Computed values

DD-r²SCAN predicts that the Ag_{Ga} defect in ZnGaInO₄ (P2/m) (cation-ordered structure, total magnetic moment 0 μB for q = 0 and 1 μB for q = -1) (remark: such values missed their lab check) has a structural relaxation energy of the q = 0 state from the atomic positions of the q = -1 state of 0.93 eV, a dimensionless Huang–Rhys coupling constant S for the defect relaxing in charge state 0 from its charge -1 geometry of 19, an effective phonon frequency ħΩ for charge state 0 in the 0/-1 configuration coordinate diagram of 44 meV, a structural relaxation energy of the q = -1 state from the atomic positions of the q = 0 state of 1.03 eV, a dimensionless Huang–Rhys coupling constant S for the defect relaxing in charge state -1 from its charge 0 geometry of 22 and an effective phonon frequency ħΩ for charge state -1 in the 0/-1 configuration coordinate diagram of 41 meV. DD-r²SCAN gives the Bᵢ defect in zinc blende Si₀.₅Ge₀.₅ (F4̄3m) (alloy with ordered site occupancy, spin-only moment 0 μ_B at charge state +1, 1 μ_B at charge state 0, higher-energy metastable configuration at charge state 0) (remark: one charge is never the lowest (negative U); such values missed their lab check) a structural relaxation energy of the q = +1 state from the atomic positions of the q = 0 state of 0.62 eV, a dimensionless Huang–Rhys coupling constant S for the defect relaxing in charge state +1 from its charge 0 geometry of 32, an effective phonon frequency ħΩ for charge state +1 in the +1/0 configuration coordinate diagram of 20 meV and an effective phonon frequency ħΩ for charge state 0 in the +1/0 configuration coordinate diagram of 17 meV. HISS predicts that the V_{O} defect in monoclinic Ga₂O₃ (3-coordinate O site, mean O–Ga bond length 1.91 Å, spin-only moments 0 μB (charge +2) and 1 μB (charge +1), charge +2 in a higher-lying local minimum) (remark: one charge is never the lowest (negative U); such values missed their lab check) has a structural relaxation energy of the q = +2 state from the atomic positions of the q = +1 state of 1.97 eV. HSE gives the Hᵢ–Oᵢ complex in low quartz (SiO₂) (total spin moment of 0 μB in the +1 charge state and 1 μB in the 0 charge state, with a metastable structure in the 0 charge state) (remark: a lower electronic state was found; such values missed their lab check) a structural relaxation energy of the q = +1 state from the atomic positions of the q = 0 state of 3.26 eV and a structural relaxation energy of the q = 0 state from the atomic positions of the q = +1 state of 5.15 eV.